First-principles data

Q: What does ωB97M-V/C-PCM//B3LYP-D4 give for the aqueous cleavage of the Si-O bond of Si(C2H5)(OH)2-OSiH3 (a cluster model of a low-k film or a silane's monolayer) by acid hydrolysis with H3O⁺ (3 added explicit waters, c(etchant) = 1 mol/L, along the associative path) (remark: this method missed its lab check; probably too high, as the hydronium must stay beside the bond)?
A: The Δ‡G at 25 °C (greatest increase from the reactants or any preceding local minimum) is 91.5 kJ/mol and the log10 of the Eyring rate constant per bond (s⁻¹) at 25 °C and 1 M etchant is -3.2.

Q: What does ωB97M-V/SMD//B3LYP-D4 give for the aqueous cleavage of the Si-O bond of Si(OSiH3)2(CH3)-OSiH3 (a cluster model of a low-k organosilicate) by HF with acetic acid (associative route in 1 M pre-associated etchant with 3 extra explicit solvent waters) (remark: this method missed its lab check)?
A: The Δ‡G at 25 °C (greatest increase from the reactants or any preceding local minimum) is 71.5 kJ/mol and the base-10 logarithm of the per-bond Eyring rate in s⁻¹ at 25 °C and a pre-associated etchant concentration of 1 mol L⁻¹ is 0.3.

Task: estimate the PBE0-D3(BJ)/SMD//B3LYP-D4 result for the Si-N bond-breaking reaction in wet etching of silicon nitride (modeled as a Si(NHSiH3)2F-NHSiH3 cluster) by aqueous OH⁻ with N(CH3)4⁺ (associative route in 1 M pre-associated etchant with 3 extra explicit solvent waters) (remark: this method missed its lab check; ωB97M-V's Si-N barriers are far below those from measured etch rates).
Answer: Δ‡G at 25 °C (greatest increase from the reactants or any preceding local minimum) 37.9 kJ/mol and base-10 logarithm of the per-bond Eyring rate in s⁻¹ at 25 °C and a pre-associated etchant concentration of 1 mol L⁻¹ 6.1

Task: estimate the LC-ωPBE-D3(BJ)/SMD//B3LYP-D4 result for the wet-chemical oxidation of silicon by an aqueous NH3/H2O2 mixture as modeled at the Si-Si bond of the SiH2(SiH3)-SiH3 cluster (3 further explicit waters, etchant at 1 mol/L, its parts already together, an alternative to the lowest path found, one-step oxidation) (remark: this method missed its lab check).
Answer: Δ‡G at 25 °C (greatest increase from the reactants or any preceding local minimum) 108.6 kJ/mol

Task: estimate the PBE0-D3(BJ)/SMD//B3LYP-D4 result for the aqueous cleavage of the Si-O bond of Si(OH)3-OCH3 (a cluster model of deposited SiO2) by HF2⁻ (3 added explicit waters, c(etchant) = 1 mol/L, along the associative path) (remark: this method missed its lab check).
Answer: Δ‡G at 25 °C (greatest increase from the reactants or any preceding local minimum) 52.4 kJ/mol and log10 of the Eyring rate constant per bond (s⁻¹) at 25 °C and 1 M etchant 3.6

Q: What does ωB97M-V/C-PCM//B3LYP-D4 give for aqueous Si–N bond cleavage in Si(NH2)2(OH)-NHSiH3 (Si3N4 cluster model) by H2O with the assistance of H2SO4 (associative route in 1 M pre-associated etchant with 3 extra explicit solvent waters, an alternative to the lowest-lying route located) (remark: this method missed its lab check; ωB97M-V's Si-N barriers are far below those from measured etch rates)?
A: The Δ‡G at 25 °C (greatest increase from the reactants or any preceding local minimum) is 51.4 kJ/mol.

Q: What does LC-ωPBE-D3(BJ)/SMD//B3LYP-D4 give for the aqueous cleavage of the Ge-H bond of GeH(SiH3)(OH)-H (a cluster model of SiGe) by HF2⁻ (3 further explicit waters, etchant at 1 mol/L, associative path) (remark: this method missed its lab check; ωB97M-V's barriers for Ge and SiGe are far above those from measured etch rates)?
A: The Δ‡G at 25 °C (greatest increase from the reactants or any preceding local minimum) is 124.4 kJ/mol and the log10 of the Eyring rate constant per bond (s⁻¹) at 25 °C and 1 M etchant is -9.0.

Task: estimate the LC-ωPBE-D3(BJ)/SMD//B3LYP-D4 result for aqueous Si–O cleavage in a borosilicate glass model (cluster Si(OH)3-OB(OH)3⁻, etchant HF) (1 M etchant, 3 more waters treated explicitly, associative channel, distinct from the lowest-lying path found) (remark: this method missed its lab check).
Answer: Δ‡G at 25 °C (greatest increase from the reactants or any preceding local minimum) 64.0 kJ/mol